transition-state theory on RPBE with r²SCAN+rVV10's prefactor predicts that a single Ge adatom on bare NiSi(010), in the setting Pnma, whose b is the shortest axis (remark: the same calculation in r2SCAN+rVV10 missed its lab check on barriers; probably depends on the cell's size; the thin slab distorts; the surface is metastable, as it has a lower form) has a rate per path of hopping in the second easiest direction (25 °C) of 0.0024 s⁻¹, a rate per path of hopping in the second easiest direction (100 °C) of 2.7 s⁻¹, a rate per path of hopping in the second easiest direction (250 °C) of 8500 s⁻¹ and a rate per path of hopping in the second easiest direction (400 °C) of 730000 s⁻¹. transition-state theory on rev-vdW-DF2 with r²SCAN+rVV10's prefactor predicts that Pd single adatom on wurtzite-structure ZnO (10-10), no adsorbates (remark: the same calculation in r2SCAN+rVV10 missed its lab check on barriers) has a rate per path of hopping in the second easiest direction (25 °C) of 260 s⁻¹, a rate per path of hopping in the second easiest direction (100 °C) of 24000 s⁻¹, a rate per path of hopping in the second easiest direction (250 °C) of 4.2e+06 s⁻¹ and a rate per path of hopping in the second easiest direction (400 °C) of 7.3e+07 s⁻¹. transition-state theory on RPBE with PBEsol's prefactor gives a single Sn adatom on Rh(110) (remark: the same calculation in r2SCAN+rVV10 missed its lab check on barriers) a rate per path of hopping in the second easiest direction (25 °C) of 7.3e-07 s⁻¹, a rate per path of hopping in the second easiest direction (100 °C) of 0.0037 s⁻¹, a rate per path of hopping in the second easiest direction (250 °C) of 63 s⁻¹ and a rate per path of hopping in the second easiest direction (400 °C) of 14000 s⁻¹. transition-state theory on PBEsol with r²SCAN+rVV10's prefactor gives an isolated Sb adatom on the bare InAs(110) surface (remark: the same calculation in r2SCAN+rVV10 missed its lab check on barriers) a rate per path of hopping in the second easiest direction (25 °C) of 0.00037 s⁻¹, a rate per path of hopping in the second easiest direction (100 °C) of 0.57 s⁻¹, a rate per path of hopping in the second easiest direction (250 °C) of 2500 s⁻¹ and a rate per path of hopping in the second easiest direction (400 °C) of 260000 s⁻¹. transition-state theory on r²SCAN+rVV10 with PBEsol's prefactor gives a single Ni adatom on Ir(110) (remark: this method missed its lab check on barriers; the program warned about an electronic state; the slab's magnetism may be an artefact) a rate per path of hopping in the second easiest direction (25 °C) of 4.6e-11 s⁻¹, a rate per path of hopping in the second easiest direction (100 °C) of 1.6e-06 s⁻¹, a rate per path of hopping in the second easiest direction (250 °C) of 0.25 s⁻¹ and a rate per path of hopping in the second easiest direction (400 °C) of 190 s⁻¹. transition-state theory on HSE06//r²SCAN+rVV10 with r²SCAN+rVV10's prefactor predicts that an isolated Ge adatom on siloxane-terminated α-quartz SiO2(0001) (remark: the same calculation in r2SCAN+rVV10 missed its lab check on barriers; the prefactor is assumed, and may be tenfold off; only a scale, as the barrier is under 3 kT) has a rate per path of hopping in the second easiest direction (250 °C) of 1.9e+11 s⁻¹ and a rate per path of hopping in the second easiest direction (400 °C) of 3.4e+11 s⁻¹. transition-state theory on PBEsol with r²SCAN+rVV10's prefactor predicts that Pt/Cu(110) (single adatom, 3% biaxial compression) (remark: not checked against measurements; the adatom is metastable, as it's lower once it enters or rearranges the surface) has a rate per path of hopping in the second easiest direction (25 °C) of 3.8e-23 s⁻¹, a rate per path of hopping in the second easiest direction (100 °C) of 3.8e-16 s⁻¹, a rate per path of hopping in the second easiest direction (250 °C) of 3.6e-08 s⁻¹ and a rate per path of hopping in the second easiest direction (400 °C) of 0.00095 s⁻¹. transition-state theory on rev-vdW-DF2 predicts that an isolated Mg adatom on the bare GaN(10-10) surface (remark: the same calculation in r2SCAN+rVV10 missed its lab check on barriers; the adatom is metastable, as it's lower once it enters or rearranges the surface; the prefactor is assumed, and may be tenfold off) has a rate per path of hopping in the second easiest direction (25 °C) of 1.1e-05 s⁻¹, a rate per path of hopping in the second easiest direction (100 °C) of 0.050 s⁻¹, a rate per path of hopping in the second easiest direction (250 °C) of 820 s⁻¹ and a rate per path of hopping in the second easiest direction (400 °C) of 190000 s⁻¹. transition-state theory on PBEsol with r²SCAN+rVV10's prefactor predicts that a lone gold adatom on the bare (-111) facet of monoclinic-phase HfO2 (remark: the same calculation in r2SCAN+rVV10 missed its lab check on barriers) has a rate per path of hopping in the second easiest direction (25 °C) of 220000 s⁻¹, a rate per path of hopping in the second easiest direction (100 °C) of 6.1e+06 s⁻¹, a rate per path of hopping in the second easiest direction (250 °C) of 2.7e+08 s⁻¹ and a rate per path of hopping in the second easiest direction (400 °C) of 2.1e+09 s⁻¹. transition-state theory on PBEsol gives an isolated Si adatom on Ru(10-10) (remark: the same calculation in r2SCAN+rVV10 missed its lab check on barriers) a rate per path of hopping in the second easiest direction (25 °C) of 4e-10 s⁻¹, a rate per path of hopping in the second easiest direction (100 °C) of 1.1e-05 s⁻¹, a rate per path of hopping in the second easiest direction (250 °C) of 1.2 s⁻¹ and a rate per path of hopping in the second easiest direction (400 °C) of 770 s⁻¹. transition-state theory on RPBE with r²SCAN+rVV10's prefactor gives an isolated Zr adatom on Mo(211) (remark: the same calculation in r2SCAN+rVV10 missed its lab check on barriers) a rate per path of hopping in the second easiest direction (25 °C) of 8e-27 s⁻¹, a rate per path of hopping in the second easiest direction (100 °C) of 5e-19 s⁻¹, a rate per path of hopping in the second easiest direction (250 °C) of 3.9e-10 s⁻¹ and a rate per path of hopping in the second easiest direction (400 °C) of 3.3e-05 s⁻¹.